| Crystal | Space group | Case | Functional | Remark | Energy of substitution [eV] |
|---|---|---|---|---|---|
| intermetallic Ca2Mg3Ag | P63/mmc | Hg atom occupying an Ag lattice site (Hg_Ag), 1/6 substitution | r²SCAN | - | -0.56 |
| titanium palladium germanide TiPdGe | P-62m | Cd atom occupying a Ge lattice site (Cd_Ge) (next to 6 Pd and 3 Ti), 1/9 substitution | MS2 | doubtful: it includes the strain energy of another functional's geometry | 2.09 |
| B3Si | Imma | Tl substituting for Si (site 1 of 2), 1 in 16 | LDA | doubtful: it includes the strain energy of another functional's geometry | 2.87 |
| intermetallic V2Mn3Al | P4/mmm | Ni atom occupying a Mn lattice site (Ni_Mn) (next to 6 Mn and 8 V), 1/12 substitution | r²SCAN | doubtful: it includes the strain energy of another functional's geometry | 0.51 |
| titanium phosphide Ti4P3 | I-43d | As atom occupying a P lattice site (As_P), 1/12 substitution | r2SCAN+SOC | - | 0.65 |
| cubic titanium disulfide | - | Lu atom occupying a Ti lattice site (Lu_Ti), 1/16 substitution | vdW-DF2 | doubtful: it includes the strain energy of another functional's geometry | -0.54 |
| BaSbSe2F | P21/c | Na substituting for Ba, 1 in 8 | r2SCAN+D4 | - | 4.49 |
| yttrium cobalt platinum carbide Y2CoPtC | P4/mmm | Ni atom occupying a Co lattice site (Ni_Co), 1/6 substitution | MACE-MPA-0 (machine-learned potential) | - | -0.10 |
| NaBiF6 | R-3 | Ba substituting for Na, 1 in 4 | r2SCAN+D3(BJ) | - | -3.67 |
| NaHF2 | Pnnm | Mg substituting for Na, 1 in 8 | PBEsol | - | 1.54 |
| intermetallic Fe9PtNi2 | P4/mmm | Al atom occupying a Fe lattice site (Al_Fe) (next to 8 Fe), 1/18 substitution | PBEsol | - | -1.02 |
| intermetallic BaCu2Al3 | Cmcm | Ni atom occupying a Cu lattice site (Ni_Cu), 1/8 substitution | AM05 | doubtful: it includes the strain energy of another functional's geometry | -0.57 |
| tin platinum germanide SnPtGe | F-43m | As atom occupying a Ge lattice site (As_Ge), 1/8 substitution | HSE06 | - | 0.36 |
| MgCdSe2 | P-4m2 | Bi substituting for Se, 1 in 16 | BLYP | doubtful: it includes the strain energy of another functional's geometry | 3.05 |
| Ti7As2S2 | Imm2 | Se substituting for S, 1 in 6 | HSE06 | - | 0.80 |
| AsS2 | P21 | Ir atom occupying an As lattice site (Ir_As) (site 3 of 4), 1/8 substitution | LDA | doubtful: it includes the strain energy of another functional's geometry | 0.13 |
| intermetallic Mn2CoNi5 | P4/mmm | Mo atom occupying a Mn lattice site (Mo_Mn) (next to 12 Ni), 1/8 substitution | PET-OMat-S (machine-learned potential) | - | 0.10 |
| intermetallic Nb6VPd | I4/mmm | Cu atom occupying a Pd lattice site (Cu_Pd), 1/4 substitution | r²SCAN | - | 1.00 |
| lead diselenide | I4/mcm | Ti atom occupying a Pb lattice site (Ti_Pb), 1/8 substitution | BLYP | doubtful: it includes the strain energy of another functional's geometry | -0.07 |
| tantalum tungsten molybdenum selenide TaWMo2Se8 | Imm2 | Al atom occupying a Mo lattice site (Al_Mo), 1/4 substitution | HSE06+D3(BJ) | doubtful: it includes the strain energy of another functional's geometry | 3.17 |
| intermetallic La3ScZn4 | P4/mmm | Ti atom occupying a Sc lattice site (Ti_Sc), 1/4 substitution | r2SCAN+SOC | - | 0.58 |
| D019 MoCo3 | - | Au atom occupying a Mo lattice site (Au_Mo), 1/6 substitution | r²SCAN | - | 1.40 |
| Cd5ZnS5Te | P3m1 | Ag atom occupying a Cd lattice site (Ag_Cd) (site 3 of 5), 1/20 substitution | r2SCAN+D3(BJ) | - | 1.75 |
| intermetallic Ca2Au3InAl4 | P-4m2 | Hg atom occupying an In lattice site (Hg_In), 1/4 substitution | rVV10 | doubtful: it includes the strain energy of another functional's geometry | 0.07 |
| intermetallic Sr3Ag11 | C2/m | Y atom occupying a Sr lattice site (Y_Sr) (16-fold site), 1/6 substitution | r²SCAN | - | 0.10 |
| magnesium chromium selenide MgCr5Se8 | I-4m2 | Mo atom occupying a Cr lattice site (Mo_Cr) (4-fold site), 1/10 substitution | SOGGA | - | 1.60 |
| SnGeTe2 | C2 | Tl atom occupying a Sn lattice site (Tl_Sn) (site 2 of 3), 1/9 substitution | r²SCAN | doubtful | -0.18 |
| vanadium hafnium tantalum carbide V2HfTa2C5 | R3m | B atom occupying a C lattice site (B_C) (next to 3 Hf and 3 Ta), 1/20 substitution | r²SCAN | doubtful | 0.81 |
| barium indium germanide BaIn4Ge2 | P42/mnm | Sn atom occupying a Ge lattice site (Sn_Ge), 1/8 substitution | LDA | doubtful: it includes the strain energy of another functional's geometry | -0.07 |
| intermetallic Ba3Pb5 | Cmcm | As atom occupying a Pb lattice site (As_Pb) (11-fold site), 1/20 substitution | PBEsol | - | -0.27 |
| c-sodium tetraselenophosphate | - | Sb atom occupying a Se lattice site (Sb_Se), 1/16 substitution | PBEsol | - | 2.13 |
| Sn3Ge8Si | Pmm2 | P substituting for Sn (next to 2 Si and 2 Sn), 1 in 12 | PET-OMAD-S (machine-learned potential) | - | -0.08 |